DFT results

amorphous solid TiN, melt-quenched, atoms at rest | PBEsol + Kubo-Greenwood (remark: the same calculation in r2SCAN missed its lab check on glasses; one sample is partly crystalline; a learned potential made the glass) | residual resistivity ρ0 240 μΩ-cm
OCH3-covered SiO2(101) in the α-cristobalite phase with an areal density of 4.9 OCH3/nm², reaction aniline → C6H6N(CH3)* + H* (in which the surface's O-C bond parts, with what it took from the surface in brackets), 1.63 nm² cell | r2SCAN+rVV10 | H–O separation at the saddle point for the bond that forms 1.59 Å | N–C separation at the saddle point for the bond that forms 2.28 Å | O–C separation at the saddle point for the bond that breaks 2.21 Å | lower bound on the imaginary frequency of the transition state 501 1/cm
hydroxylated monoclinic HfO2(-111), with 2.3 terminal OH and 2.3 bridging OH per nm², Cl atom (in Cl5Si2; bonded to Si; Cl-Si 2.04 Å; one of 2 alike) of reacted Si2Cl6 (split into Cl5Si2 (on Hf and O) and Cl (on Hf)), coverage 0.76 per nm² | r2SCAN ΔSCF on r2SCAN+rVV10 geometries (remark: not checked against measurements; other products may be lower) | Cl 2p3/2 core-level shift with respect to Si-bound Cl in gaseous Si2Cl6 -1.84 eV | ΔBE_initial(Cl 2p3/2) vs. Cl bonded to Si in Si2Cl6(g) -0.76 eV | screening term in ΔEB(Cl 2p3/2) relative to Si-bound Cl in Si2Cl6(g) -1.08 eV
W (wolfram) (space group Im-3m), nitrogen interstitial at an edge dislocation with Burgers vector b = 1/2⟨111⟩, Burgers vector 1/2⟨111⟩, line along ⟨112⟩, glide plane (110), one defect per 7.7 Å of line | PBEsol | N nearest-neighbour distance at the dislocation core 2.05 Å | net charge of N at the dislocation core from Löwdin population analysis -0.64 e | core-centre distance of the minimum-energy site 2.4 Å | percentage excess in Voronoi volume at its preferred site in the pristine core 11.0 %
dissociation of gaseous FeCl into Fe and Cl atoms | CCSD(T)//ωB97X-D3(BJ) (remark: not checked against measurements; a ground state's spin is unsure) | bond dissociation energy at 0 K 3.45 eV
La-substituted wurtzite GaN (16.7% cation-site substitution), stress-free, one quasi-random Ga40La8N48 cell | r2SCAN+rVV10 | mean basal-plane Born effective charge of Ga (⊥ c) 2.69 e | mean Z*∥(Ga), parallel to c 2.79 e | mean basal-plane Born effective charge of La (⊥ c) 3.88 e | mean Z*∥(La), parallel to c 4.08 e | mean basal-plane Born effective charge of N (⊥ c) -2.89 e | mean Z*∥(N), parallel to c -3.00 e
(2×1)-reconstructed Si(100) surface with each dimer atom capped by one Cl, reacted Zr(NMe2)4 (split into C6H18ClN3Zr (with Cl from the slab, with no bond to the surface) and C2H6N (on Si)), coverage 0.85 per nm² | r2SCAN on r2SCAN+rVV10 geometries (remark: other products may be lower) | change in the vacuum energy level from the adsorbate-free to the adsorbate-covered surface -0.90 eV
hydroxylated α-Al2O3 substrate, (0001) face, bridging OH site density 15.3 nm⁻², reaction O-SiMe3* + NH3 → O-H* + SiMe3(NH2) (inhibitor's displacement; following O-H* + SiMe3(NMe2) → O-SiMe3* + HNMe2; the grafted Si is bonded to one O of the surface), 1.37 nm² cell | r2SCAN+rVV10 | H-O internuclear distance across the new bond in the optimized product structure 0.96 Å
reaction C6H6* → CHCHCHCHCHCH* on Ni(111) | optB88-vdW//rev-vdW-DF2 (remark: not checked against measurements) | surface reaction energy ΔE, each adsorbate in its own cell 0.98 eV
H-transfer step from adsorbed BHI to the Mo(110) surface, BHI* → BI* + H* | harmonic transition-state theory on RPBE//rev-vdW-DF2 (remark: the barrier may be far too high, as the path may not begin at the reactant's lowest pose; only an estimate, as no saddle converged) | log10 of the rate constant of the forward reaction in s⁻¹ at 200 °C 9.3 | log10 of the rate constant of the forward reaction in s⁻¹ at 300 °C 9.9 | log10 of the rate constant of the forward reaction in s⁻¹ at 400 °C 10.4 | log10 of the reverse rate coefficient in s⁻¹ per surface site at 300 °C, for unit coverages of the reacting species 9.3
the gas-phase reaction Al(N(CH3)2)2(Me-amd) → AlH(N(CH3)2)(Me-amd) + CH3NCH2, Me-amd: N,N'-dimethylacetamidinate | CCSD(T)//PBE0-D3(BJ) (remark: not checked against measurements) | heat of reaction, ΔH, at 298 K 161.9 kJ mol⁻¹
GaN (P63mc) with Se on 2.08% of the N sites (9.2×10²⁰ cm⁻³), periodic array of neutral dopants, at the undoped r2SCAN lattice, no spin-orbit coupling | r2SCAN (remark: not checked against measurements) | band velocity at EF normalised to the undoped value after correction for band folding by the dopant array 0.99 | Bloch character of the unfolded band at the Fermi energy 95 % | site-projected band weight on Se (Fermi surface) 0.6 % | Fermi-surface band character from the original atom on the dopant site, before substitution 1.4 %
polar orthorhombic (Pca21) ZrO2, (001) film at -1% biaxial strain | r2SCAN+rVV10 (remark: not checked against measurements) | lattice parameter a 5.218 Å | lattice constant b 5.010 Å | cell parameter c 5.116 Å
Ru(0001) with a quarter monolayer of atomic oxygen adsorbed at hcp hollows in a (2×2) arrangement, Al atom (bonded to 2 C and Cl, and to O of the surface) of intact adsorbed AlMe2Cl, coverage 0.99 per nm² | PBEsol ΔSCF on r2SCAN+rVV10 geometries (remark: its lab check passed, but had no case like this; its calibration, in a metal, may not carry over) | aluminum 2p3/2 electron binding energy below the Fermi level after calibration against a single experimental peak 72.76 eV
InGaZnO4 with an amorphous structure, O atom (bonded to 2 In and 1 Zn; 3.03 Å from the defect) at interstitial H (charge -1; as H on metal; nearest metals Zn at 1.7 Å, Zn at 1.7 Å, In at 2.6 Å, Ga at 3.3 Å and Zn at 3.3 Å) | LAK on r2SCAN geometries (remark: such values missed their lab check; a learned potential made the glass; usually not the lowest form at this charge) | ¹⁷O quadrupolar coupling constant C_Q 4.87 MHz
initially bare NiSi(010), in the setting Pnma, whose b is the shortest axis, after adsorbing 0.9 I per nm², 1.13 nm² cell | rev-vdW-DF2//r2SCAN+rVV10 (remark: the starting surface has a lower form) | Φ 4.99 eV | modification-induced work function change, ΔΦ 0.12 eV
Al-substituted Si3Ge (P-4m2, 2.08% of Ge atoms replaced, dopant density 2.5×10²⁰ cm⁻³), ordered alloy, periodic array of neutral dopants, at the undoped r2SCAN lattice, no spin-orbit coupling | r2SCAN (remark: the same calculation in HSE06 missed its lab check) | hole optical effective mass 0.324 m₀ | bare plasma energy 1.03 eV
GaN (wurtzite), Zn content 8.33% and Si content 8.33% of cation sites, (0001) film at -2% biaxial strain, one quasi-random Ga40Zn4Si4N48 cell | PBEsol (remark: not checked against measurements) | lattice parameter a 3.104 Å | cell parameter c 5.221 Å
Ga2Li3 (space group R-3m), r2SCAN structure | LAK + Boltzmann transport with a constant mean free path (remark: the same calculation in r2SCAN missed its lab check) | single-band carrier concentration at 295 K from the absolute value of the mean RH 1.96 ×10²² cm⁻³ | Hall mobility μH at 295 K per nanometer of mean free path 2.06 cm2/V·s
the gas-phase dissociative ionization e⁻ + AsOF2 → AsOF + F⁺ + 2 e⁻ | B2GP-PLYP-D3(BJ)//ωB97X-D3(BJ) (remark: not checked against measurements) | 0 K thermochemical threshold energy 19.56 eV
substitutional N at the O site in a-InGaZnO with In:Ga:Zn = 4:1:1, at an O site originally bonded to Zn at 2.02 Å, In at 2.16 Å, In at 2.16 Å, In at 2.39 Å | r2SCAN (remark: a learned potential made the glass; not checked against measurements, and a related check on crystals missed; one site in one model) | ΔE for filling V_O with ½N2 (q = 0 → -1, EF = E_CBM, negative if favorable) 0.71 eV | ΔE for filling V_O with ½N2 (q = +2 → -1, EF = E_CBM, negative if favorable) 1.40 eV
Ge(111), with one H on each top Ge atom, etch step (*Ge)GeF3 + HF(g) → *GeH + GeF4(g) (HF breaking the last Ge-Ge back bond; once the site has reacted with 2 HF), 1.25 nm² cell | HSE06-D3(BJ)//r2SCAN+rVV10 (remark: r2SCAN+rVV10 missed its lab check on barriers; a barrierless path may exist; may include the relief of strain in an etched pit; other bonds change too) | reverse energy barrier ΔE‡ relative to an intermediate 0.75 eV
Pt(111) with 0.9 F per nm² on its terrace, etch step *PtF + *F → PtF2(g) (the Pt is an adatom, and takes F from the terrace), 1.07 nm² cell | transition-state theory on RPBE//r2SCAN+rVV10 (remark: not checked against measurements; its electronic state is in doubt; the products lie above the transition state) | log10 of the first-order rate constant k (s⁻¹) for crossing the barrier at 25 °C 9.1 | log10 of the first-order rate constant k (s⁻¹) for crossing the barrier at 250 °C 10.4 | log10 of the first-order rate constant k (s⁻¹) for crossing the barrier at 600 °C 11.1
InPdLu (space group P-62m) | r2SCAN (remark: not checked against measurements) | spin-summed Fermi surface area 20.2 Å⁻² | average carrier speed at the Fermi level 5.29 ×10⁵ m/s | N(EF) 0.676 states/(eV atom)